First-principles data

- hafnium zirconium nitride HfZr$_2$N in Immm: DFT-r2SCAN Hf 5d PDOS per atom integrated over occupied states 2.7, normalized first moment of the occupied Hf 5d projected density of states about E$_F$ -2.02 eV, Zr 4d PDOS per atom integrated over occupied states 2.9, normalized first moment of the occupied Zr 4d projected density of states about E$_F$ -1.77 eV, N 2p PDOS per atom integrated over occupied states 4.1, normalized first moment of the occupied N 2p projected density of states about E$_F$ -5.11 eV
- Y3Zn8In in R3m: DFT-r2SCAN L* value 87, redness (a*) -1, b* coordinate in CIELAB colour space 7, chroma C* 7